Calculated properties

Within r2SCAN, MnCoPdGa [F-43m] is found to have a Mn 3d partial density of states at the Fermi level per eV per Mn atom of 0.25, a Co 3d partial density of states at the Fermi level per eV per Co atom of 0.26, a Pd 4d partial density of states at the Fermi level per eV per Pd atom of 0.11, a Ga 4s partial density of states at the Fermi level per eV per Ga atom of 0.037 and a Ga 4p partial density of states at the Fermi level per eV per Ga atom of 0.23.
Sc4Pt2In [P63/mmc] was studied in r2SCAN, where its Sc 3d partial density of states at the Fermi level per eV per Sc atom equals 0.71, its Pt 5d partial density of states at the Fermi level per eV per Pt atom equals 0.12, its In 5s partial density of states at the Fermi level per eV per In atom equals 0.027 and its In 5p partial density of states at the Fermi level per eV per In atom equals 0.46.
Within r2SCAN, AlGa4Mg2 [I4/mmm, tetragonal] is found to have a Ga 4s partial density of states at the Fermi level per eV per Ga atom of 0.042, a Ga 4p partial density of states at the Fermi level per eV per Ga atom of 0.26 and an Al 3p partial density of states at the Fermi level per eV per Al atom of 0.26.
Sc3CoC4 [Immm] was studied in r2SCAN, where its Sc 3d partial density of states at the Fermi level per eV per Sc atom equals 0.26, its Co 3d partial density of states at the Fermi level per eV per Co atom equals 0.61 and its C 2p partial density of states at the Fermi level per eV per C atom equals 0.15.
Within r2SCAN, Al3La2Pd4Si [P-4m2, tetragonal] is found to have a La 5d partial density of states at the Fermi level per eV per La atom of 0.96, a La 4f partial density of states at the Fermi level per eV per La atom of 0.090, a Pd 4d partial density of states at the Fermi level per eV per Pd atom of 0.22, an Al 3p partial density of states at the Fermi level per eV per Al atom of 0.76 and a Si 3p partial density of states at the Fermi level per eV per Si atom of 0.36.
BaBi2Pd [Cmcm, orthorhombic] was studied in r²SCAN+rVV10, where its Ba 5d partial density of states at the Fermi level per eV per Ba atom equals 0.26, its Pd 4d partial density of states at the Fermi level per eV per Pd atom equals 0.19, its Bi 6s partial density of states at the Fermi level per eV per Bi atom equals 0.025 and its Bi 6p partial density of states at the Fermi level per eV per Bi atom equals 0.36.
BiGaMn2S6 [P21/m, monoclinic] was studied in r2SCAN, where its Bi 6s partial density of states at the Fermi level per eV per Bi atom equals 0.017, its Bi 6p partial density of states at the Fermi level per eV per Bi atom equals 0.048, its Mn 3d partial density of states at the Fermi level per eV per Mn atom equals 0.47, its Ga 4s partial density of states at the Fermi level per eV per Ga atom equals 0.010, its Ga 4p partial density of states at the Fermi level per eV per Ga atom equals 0.027 and its S 3p partial density of states at the Fermi level per eV per S atom equals 0.31.
Within r2SCAN, AuBaIn5 [P4/mmm, tetragonal] is found to have a Ba 5d partial density of states at the Fermi level per eV per Ba atom of 0.41, an Au 5d partial density of states at the Fermi level per eV per Au atom of 0.091, an In 5s partial density of states at the Fermi level per eV per In atom of 0.085 and an In 5p partial density of states at the Fermi level per eV per In atom of 0.38.